[optPBE-vdW] orthorhombic NiPt (Pmmn, No. 59): net moment = 0.54 μB/atom; vs experiment: NiPt (disordered, Fm-3m): saturation moment per atom = 0.25 μB (disordered, vibrating sample magnetometer)
[MS-B86bl] tetragonal CdNi2Co (P4/mmm, No. 123): net moment = 0.72 μB/atom
[r2SCAN meta-GGA] monoclinic InRuO4 (P21/c, No. 14): net moment = 0.48 μB/atom
[r2SCAN meta-GGA] tetragonal PdCo2V4Mn (I4/mmm, No. 139) (remark: doubtful): net moment = 0.78 μB/atom
[LMBJ] CuAs2O6 (P-1), -0.8% uniaxial strain along [010]: net moment = 0.11 μB/atom
[r2SCAN meta-GGA] monoclinic VTiMnO4 (Cm, No. 8), +0.8% biaxial strain in the (010) plane: net moment = 0.39 μB/atom
[LDA+U] CuCoRhF6 (P312), spins 120° spiral: net moment = 0.00 μB/atom
[DFT-LDA] CrMn2Ni (Fm-3m) (remark: doubtful): net moment = 0.95 μB/atom